At the r²SCAN level, neutral Cu_Te in ordered RbCuS0.5Te0.5 (No. 38) (36-atom host supercell) shows a calculated largest eigenvalue gap in the neighborhood of the Fermi level of 0.809 eV and a calculated E_LUMO − E_HOMO of 0.809 eV.

At the PBEsol level, neutral Kr_i in Ir2Al3 (No. 164) (45-atom host supercell) shows an electronic DOS in a window of about ±0.4 eV centered on the Fermi energy of 0.379 states/eV per atom.

At the HSE06 level, S substituting for Te in PbCdSeTe (R3m) (1 in 7) (remark: doubtful: it includes the strain energy of another functional's geometry) shows a ΔE_sub of -0.05 eV.

According to WC, the (100) surface of Ru2Co2NiSi10 (C2/m) (9.1 Å film) has a work function φ of 4.22 eV.

At the PBEsol+DMFT level, O substituting for N (site 3 of 3) in Ti8Al2CN5 (P-3m1) (20% O) shows a largest lasting magnetic moment of any d shell in the paramagnetic regime of 0.160 μB and a maximum equal-time d-shell moment of 1.537 μB.

According to HSE06, the (100) surface of CeRu2P2 (No. 139) (8.0-Å-thick slab) has an electronic DOS in a window of about ±0.2 eV centered on the Fermi energy of 0.569 states/eV per atom.

At the PBEsol level, a neutral Mg-on-Ag antisite in Ca3Mg2Ag (P4/mmm) (24-atom cell) shows an electronic DOS in a window of about ±0.4 eV centered on the Fermi energy of 0.799 states/eV per atom.

At the PBEsol+DMFT level, Co_Be in beryllium telluride (No. 216) (sublattice concentration 1/16) shows a largest lasting magnetic moment of any d shell in the paramagnetic regime of 2.820 μB and a maximum equal-time d-shell moment of 2.863 μB.

According to r²SCAN+SOC, the (110) surface of Sc4Zr (No. 87) (15.2-Å-thick slab) (remark: doubtful: it includes the strain energy of another functional's geometry) has a surface energy of 1.35 J m-2.

At the r²SCAN level, the (001) surface of Ta2Pt4Ni3 (No. 12) (7.5-Å-thick slab) shows a work function φ of 4.87 eV.

According to r²SCAN, TaAu4 (No. 87) has a volume per atom of 17.3 A^3/atom.

At the HSE06 level, the (11-20) surface of Sr4HgPb2 (No. 166) (8.5-Å-thick slab) shows a calculated energy gap of 0.16 eV.

At the PET-OMAD-S (machine-learned potential) level, Ru4RhPt3 (No. 99) shows a volume per atom of 14.0 A^3/atom.

At the HSE06 level, Sc4IrNi2Cu (R-3m) shows a heat of formation of -0.65 eV atom⁻¹.

At the r²SCAN+rVV10 level, La2FeAlO6 (No. 87) (remark: not the ground state; doubtful) shows a conduction-band effective mass of 2.28 m₀.

At the r²SCAN+rVV10 level, Tl2SnF2BrCl3 (No. 5) shows a ρ_calc of 5.553 g/cc, an average distance from each atom to its closest neighbor of 2.414 Å, a unit-cell edge length a of 9.022 Å, a b lattice parameter of 9.830 Å, a length of lattice vector c of 6.744 Å and a cell angle beta (conventional cell) of 131.3 °.

According to HSE06, RbFeO6I (No. 149) has a volume per atom of 15.5 A^3/atom.

According to r²SCAN+D3(BJ), Hf3Zn3N (No. 227) (remark: doubtful: it includes the strain energy of another functional's geometry) has a heat of formation of -0.82 eV atom⁻¹.

At the r²SCAN+rVV10 level, As substituting for Ta in M-type LuTaO4 (C2/c) (1 in 4) shows a ΔE_sub of 5.85 eV.

According to r²SCAN+D3(BJ)-ATM, neutral V_Ba in BaMgLa2O5 (No. 71) (45-atom host supercell) has a net μ_spin per cell of 2 μB and a largest single-site spin moment (m_max) of 0.127 μB.

According to HSE06, the (010) surface of ordered Mg0.5Hg0.5S (No. 8) (6.2-Å-thick slab) has a calculated minimum direct energy gap of 2.827 eV.

According to r²SCAN-L, MgV2HfO6 (R3) has a largest single-site spin moment (m_max) of 1.858 μB.

At the BEEF-vdW level, P_O (1-fold site) in zinc selenite (No. 62) (x_P = 4.17%) shows a net μ_spin per cell of 1 μB and a largest single-site spin moment (m_max) of 0.350 μB.

According to r²SCAN, neutral v_V (site 4 of 5) in V5O12 (No. 1) (O-rich case, periodic cell with 34 atoms) (remark: doubtful: the cell, or its vacuum, may be too small for this result) has a defect formation enthalpy ΔHf of 3.36 eV.

According to r²SCAN, Co_Cr in Hf2CrN3 (No. 164) (sublattice concentration 1/8) has an electronic DOS in a window of about ±0.4 eV centered on the Fermi energy of 0.251 states/eV per atom, a spin polarization ratio near the Fermi energy of -25.16 % and a largest single-site spin moment (m_max) of 2.266 μB.

According to HSE06, Sc7Hf2 (No. 162) has a heat of formation of 0.07 eV atom⁻¹.

At the r²SCAN level, NbPb2 (No. 70) shows an elastic-constant Debye temperature TD of 219.2 K.

According to vdW-DF2, neutral H_i in Ba4Ni (No. 43) (30-atom host supercell) has an electronic DOS in a window of about ±0.4 eV centered on the Fermi energy of 0.973 states/eV per atom.

According to r²SCAN, the (110) surface of IrRh2Ni2Al5 (No. 123) (8.3-Å-thick slab) has a work function φ of 4.84 eV.

At the vdW-DF-cx level, P substituting for N (site 2 of 4) in Ti2W5C3N4 (P3m1) (25% P) shows an electronic DOS in a window of about ±0.4 eV centered on the Fermi energy of 0.376 states/eV per atom.

According to PBEsol, LiAgPbMnCl6 (No. 146) has a Voigt-Reuss-Hill Poisson ratio ν_VRH of 0.342, a polycrystalline longitudinal elastic wave velocity vl of 3.225 km s⁻¹, a shear sound speed (polycrystalline) of 1.581 km s⁻¹ and an elastic-constant Debye temperature TD of 182.8 K.

According to r²SCAN, Si substituting for P (site 2 of 2) in LiTiP2O7 (P21) (1 in 8) has a unit-cell edge length a of 4.898 Å, a b lattice parameter of 8.159 Å, a length of lattice vector c of 7.028 Å, a ⟨d⟩ from the doped site to its 4 NNs of 1.627 Å and a per-atom volume change ΔV/V0 of -0.876 %.